DFT results

| Formula | Case | Functional | Remark | ¹⁷O NMR quadrupolar coupling parameter C_Q [MHz] |
|---|---|---|---|---|
| amorphous InGaZnO4 quenched at 270 K/ps | O atom (bonded to 1 In and 3 Zn; 3.28 Å from the defect) at an O vacancy holding one H (charge +1; as H on metal; the missing O was bonded to 1 In, 1 Ga and 2 Zn; nearest metals Zn at 1.6 Å, In at 2.2 Å, Zn at 2.6 Å, Ga at 3.1 Å and In at 3.4 Å) | HSE06 on r2SCAN geometries | such values missed their lab check; a learned potential made the glass; includes a lasting rearrangement of the glass | 2.09 |